DFT results

Formula & Symmetry & Case & Theory & Theoretical widest DOS gap near the Fermi level E$_F$ [eV] & Theoretical E$_{gap}$ (HOMO-LUMO) [eV] & lab value \\
\hline
trigonal Sn$_3$S$_5$Se & P3m1, no. 156 & - & HSE & 1.520 & 1.520 & - \\
triclinic silica (SiO$_2$) & P1, no. 1 & - & HSE06@PBE & 7.585 & 7.585 & SiO2 (phase not stated): band gap 9.0 eV (300 K) \\
molybdenite (molybdenum disulfide) & P6$_3$/mmc, no. 194 & point defect Cl$_{S}$, (0001)-oriented, in-plane biaxial strain of +3.6%, 1 of 16 sites doped & GGA-PBEsol & 0.264 & 0.000 & - \\
monoclinic ordered Cd$_{0.5}$Zn$_{0.5}$S$_{0.75}$Se$_{0.25}$ & Pm, no. 6 & point defect V$_{S}$ (q = 0) (site 3 of 3), periodic cell with 32 atoms & HSE06@PBE & 2.613 & 2.613 & - \\
Li16Nb2N8O & R-3 & Na substituting for Li (next to 5 Li and 4 N), 1 in 16 & HSE06@PBE & 4.379 & 4.379 & - \\
InAlSb2 & R3m & neutral Sb-on-Al antisite, 28-atom cell & PBE0@PBE & 1.440 & 1.440 & - \\
rhombohedral HfCaO$_2$F$_2$ & R3m, no. 160 & - & PBE0@PBE & 7.326 & 7.326 & - \\
rhombohedral Mg$_3$FeS$_8$ & R$\bar{3}$, no. 148 & - & PBEsol0 & 3.300 & 3.300 & - \\
diamond cubic Si & Fd-3m & Al substituting for Si, 3.12% Al & GFN1-xTB (tight binding) & 0.406 & 0.000 & undoped Si (cubic, Fd-3m): band gap 1.11 eV \\
Ge7Si & P3m1 & - & HSEsol & 0.687 & 0.687 & - \\
monoclinic ordered Ge$_{1.5}$Si$_{1.5}$N$_4$ & Cc, no. 9 & - & PBE+D3(BJ) & 3.117 & 3.117 & - \\
orthorhombic ordered Hf$_{0.5}$Zr$_{0.25}$Ti$_{0.25}$O$_2$ & Cmmm, no. 65 & - & GGA-PBEsol & 2.581 & 2.581 & - \\